Calculated properties

DFT-PBEsol gives WNi4 [I4/m] an elastic constant C33 of 353.2 GPa, an elastic constant C44 of 159.8 GPa, a Poisson's ratio (Hill average) of 0.319, a longitudinal speed of sound in a polycrystal of 5.775 km/s, a transverse speed of sound in a polycrystal of 2.977 km/s and an elastic Debye temperature of 442.7 K.